When triclinic BiInRb2Br4Cl2 (P1) is calculated with PBEsol+D3 (remark: doubtful: it includes the strain energy of another functional's geometry), the energy of mixing ΔE_mix (reference states: Rb2InBiCl6 and Rb2InBiBr6, both in space group R3) is -1.790 meV per atom.